First-principles data

DFT-r2SCAN predicts that CaAs2O6 (P-31m) has a rms displacement along one axis at 0 K (Ca) of 0.048 Å, a rms displacement along one axis at 0 K (As) of 0.032 Å and a rms displacement along one axis at 0 K (O) of 0.052 Å. r²SCAN+rVV10 gives γ-GeSe a rms displacement along one axis at 0 K (Ge) of 0.047 Å and a rms displacement along one axis at 0 K (Se) of 0.045 Å. r²SCAN+rVV10 gives CsBeCl3 (C2/m) a rms displacement along one axis at 0 K (Cs) of 0.051 Å, a rms displacement along one axis at 0 K (Be) of 0.074 Å and a rms displacement along one axis at 0 K (Cl) of 0.066 Å. DFT-r2SCAN predicts that MgTe2O5 (Pbcn) has a rms displacement along one axis at 0 K (Mg) of 0.052 Å, a rms displacement along one axis at 0 K (Te) of 0.034 Å and a rms displacement along one axis at 0 K (O) of 0.063 Å. r²SCAN+U gives K4CoO4 (P42/nmc) a rms displacement along one axis at 0 K (K) of 0.062 Å, a rms displacement along one axis at 0 K (Co) of 0.043 Å and a rms displacement along one axis at 0 K (O) of 0.069 Å. DFT-r2SCAN predicts that CaRu2Ge2 (I4/mmm) has a rms displacement along one axis at 0 K (Ca) of 0.054 Å, a rms displacement along one axis at 0 K (Ru) of 0.034 Å and a rms displacement along one axis at 0 K (Ge) of 0.038 Å. r²SCAN+rVV10 predicts that La2GeI2 (R-3m) has a rms displacement along one axis at 0 K (La) of 0.037 Å, a rms displacement along one axis at 0 K (Ge) of 0.044 Å and a rms displacement along one axis at 0 K (I) of 0.044 Å. DFT-r2SCAN gives MgZnO2 (P3m1) a rms displacement along one axis at 0 K (Mg) of 0.050 Å, a rms displacement along one axis at 0 K (Zn) of 0.042 Å and a rms displacement along one axis at 0 K (O) of 0.054 Å. DFT-r2SCAN gives SrMnSn (P4/nmm) a rms displacement along one axis at 0 K (Sr) of 0.045 Å, a rms displacement along one axis at 0 K (Mn) of 0.050 Å and a rms displacement along one axis at 0 K (Sn) of 0.040 Å. DFT-r2SCAN predicts that Ba2SrF8 (C2/m) has a rms displacement along one axis at 0 K (Ba) of 0.038 Å, a rms displacement along one axis at 0 K (Sr) of 0.044 Å and a rms displacement along one axis at 0 K (F) of 0.070 Å. DFT-r2SCAN gives Sr2Cu2ZrS5 (C2/m) a rms displacement along one axis at 0 K (Sr) of 0.047 Å, a rms displacement along one axis at 0 K (Cu) of 0.051 Å, a rms displacement along one axis at 0 K (Zr) of 0.041 Å and a rms displacement along one axis at 0 K (S) of 0.051 Å. DFT-r2SCAN predicts that Na5TaO5 (C2/c) has a rms displacement along one axis at 0 K (Na) of 0.063 Å, a rms displacement along one axis at 0 K (Ta) of 0.029 Å and a rms displacement along one axis at 0 K (O) of 0.060 Å.